Ir4Al [I4/m, #87], (001) surface plane, 9.6 Å slab; LDA; density of states within about 0.2 eV of the Fermi level 0.938 states/eV per atom
CoCu4Al5 [C2/m, #12], (100) surface plane, 15.0 Å slab; r²SCAN; density of states within about 0.2 eV of the Fermi level 0.390 states/eV per atom
Pd6Zn2B [Fm-3m, #225], (111) surface plane, 13.7 Å slab; BEEF-vdW; density of states within about 0.2 eV of the Fermi level 0.239 states/eV per atom
TaCo3 [I4/mmm, #139], (100) surface plane, 7.2 Å slab; r²SCAN; density of states within about 0.2 eV of the Fermi level 0.671 states/eV per atom; spin polarisation near the Fermi level -40.55 %; largest spin moment on one atom 1.893 μB
BaPtAuBiSb [P21/m, #11], (010) surface plane, 4.8 Å slab; HSE06; density of states within about 0.2 eV of the Fermi level 0.367 states/eV per atom
Zr4N, film, in (110) orientation,, ~11 Å thick, outermost Zr replaced by Hf; PBEsol; density of states within about 0.2 eV of the Fermi level 0.962 states/eV per atom
Sc3S2 [R-3c]; LDA; density of states within about 0.2 eV of the Fermi level 0.821 states/eV per atom
Hf4MoGe3 [I4/mcm, #140], (101) surface plane, 11.7 Å slab; PBEsol; density of states within about 0.2 eV of the Fermi level 0.677 states/eV per atom
MoPt5 [P-62m], (10-10) surface, 16.6 Å film; r2SCAN+SOC; density of states within about 0.2 eV of the Fermi level 1.029 states/eV per atom
Ca3Cu2Al7 [C2/m], (100) surface, 9.0 Å film; LDA; density of states within about 0.2 eV of the Fermi level 0.478 states/eV per atom
Sc5Ru4Au [P4/mmm, #123], (110) surface plane, 9.1 Å slab; r2SCAN-L; density of states within about 0.2 eV of the Fermi level 0.827 states/eV per atom
NbRhAl2 [P4/mmm], (110) surface, 6.2 Å film; LDA; density of states within about 0.2 eV of the Fermi level 0.842 states/eV per atom
Co5NiGa6 [Cmmm, #65], (010) surface plane, 18.1 Å slab; WC; density of states within about 0.2 eV of the Fermi level 0.629 states/eV per atom; spin polarisation near the Fermi level 6.44 %; largest spin moment on one atom 0.163 μB
LiRuO3 [Pnma, #62], (001) surface plane, 7.5 Å slab; PBEsol; density of states within about 0.2 eV of the Fermi level 0.406 states/eV per atom
SrAg2Al2 [P4/nmm, #129], (110) surface plane, 4.4 Å slab; HSE06 (remark: doubtful); density of states within about 0.2 eV of the Fermi level 0.358 states/eV per atom
LaFeSi2 [Cmcm], (100) surface, 10.3 Å film; PBEsol; density of states within about 0.2 eV of the Fermi level 0.717 states/eV per atom; spin polarisation near the Fermi level -50.38 %; largest spin moment on one atom 1.107 μB